First-principles data

With PBE, we obtain for Li2ZrTeO6 (R3, No. 146) a net spin moment of 0.00 μB per atom. Calculations on ZnAlSbTe (Pmn21) with r2SCAN+rVV10 yield a net spin moment of 0.00 μB per atom. Calculations on LuCu5S4 (P2/m) with r2SCAN yield a net spin moment of 0.00 μB per atom. With r2SCAN, we obtain for KBaTa2O6 (P4/mmm, No. 123) a net spin moment of 0.00 μB per atom. With HSE06, we obtain for Dion–Jacobson CsBa2Ta3O10 a net spin moment of 0.00 μB per atom. Calculations on RbCo4O8 (P-1, No. 2) with r2SCAN (remark: the magnetic order is undecided) yield a net spin moment of 0.01 μB per atom. Calculations on Rb2AgVTe4 (Fddd, No. 70) with PBE yield a net spin moment of 0.00 μB per atom. With PBE, we obtain for CsLu2S2I3 (C2/m, No. 12) a net spin moment of 0.00 μB per atom. With r2SCAN, we obtain for Rb2TlHgF6 (Fm-3m, No. 225) a net spin moment of 0.00 μB per atom. Calculations on Na2CdSe2 (C2/m) with HSE06 yield a net spin moment of 0.00 μB per atom. Calculations on D019 Ti3In (P63/mmc, No. 194) with PBE yield a net spin moment of 0.00 μB per atom. Calculations on Zr3B4 (Immm) with r2SCAN yield a net spin moment of 0.04 μB per atom.